First-principles data

vertical PtSe$_2$/MoTeSe heterostructure of monolayers; r2SCAN+rVV10; E$_b$: 16.2 meV/Å²; interlayer distance d: 3.45 angstrom; interface dipole potential step: 0.0155 eV
YAlO$_3$(100) deposited on LaSb$_5$O$_{12}$(10-14); r2SCAN+rVV10 with HSE06 band edges; valence band offset of the film with respect to the substrate: 0.217 eV; conduction band offset of the film with respect to the substrate: 2.87 eV
CoSi$_2$(111)/ScAl$_3$N$_4$(010) [wurtzite (11-20)] junction; r2SCAN+rVV10 (remark: this method failed a lab check: work of separation); work of separation: 1.93 J m⁻²
KCl(110)/Cu$_2$GeSe$_3$(010) junction; r2SCAN+rVV10; work of separation: 0.318 J m⁻²; shortest interatomic distance across the interface: 2.28 angstrom; interfacial dipole energy: -1.20 eV
LiZnP(110) deposited on CuGaS$_2$(101); r2SCAN+rVV10 with HSE06 band edges; valence band offset of the film with respect to the substrate: 0.483 eV; conduction band offset of the film with respect to the substrate: 0.151 eV
Zr(0001)/MgCu$_2$(111) junction; r2SCAN+rVV10; work of separation: 3.47 J m⁻²; shortest interatomic distance across the interface: 2.56 angstrom; work function difference (film minus the substrate): -0.109 eV
cubic GaN(110) deposited on SrN$_2$O$_6$(110); r2SCAN+rVV10 with HSE06 band edges; valence band offset of the film with respect to the substrate: 2.96 eV; conduction band offset of the film with respect to the substrate: 0.180 eV
I4/mmm ZrAl3(101) on Fm-3m CoSi2(110); r2SCAN+rVV10; work of separation: 3.16 J m⁻²; shortest interatomic distance across the interface: 2.23 angstrom; work function difference (film minus the substrate): -0.750 eV
arsenopyrite-type FeAsTe (100) surface, no spin; r2SCAN; surface energy γ: 0.82 J m⁻²
CaMg$_2$N$_2$(0001) deposited on Sr$_3$BiN(110); r2SCAN+rVV10 with HSE06 band edges; valence band offset of the film with respect to the substrate: -1.45 eV; conduction band offset of the film with respect to the substrate: 1.13 eV
Imma BaAg2(011) on F-43m ZnSe(110); r2SCAN+rVV10; shortest interatomic distance across the interface: 2.58 angstrom; interfacial dipole energy: -2.49 eV
C2/m As2Te3(001) on I-42d CuGaS2(110); r2SCAN+rVV10 with HSE06 band edges; valence band offset of the film with respect to the substrate: 0.562 eV; conduction band offset of the film with respect to the substrate: -0.957 eV
Fm-3m ZrC(100) on P63mc PbI2(0001) [4H polytype]; r2SCAN+rVV10 with HSE06 band edges (remark: this method failed a lab check: a barrier's change between two metals on one substrate); n-type SBH: -0.322 eV; p-type SBH: 2.52 eV
SrHg(110)/NiSi$_2$(110) junction, lattice match 2; r2SCAN+rVV10; work of separation: 1.79 J m⁻²; shortest interatomic distance across the interface: 2.77 angstrom; work function difference (film minus the substrate): -1.74 eV
I41/amd Sn(110) on Cmcm ZrTe5(010), fit 2; r2SCAN+rVV10; work of separation: 0.413 J m⁻²; shortest interatomic distance across the interface: 2.88 angstrom; work function difference (film minus the substrate): -0.198 eV
CuInO$_2$(01-12)/SnO$_2$(100) junction; r2SCAN+rVV10; work of separation: 1.55 J m⁻²; shortest interatomic distance across the interface: 1.86 angstrom; interfacial dipole energy: -1.63 eV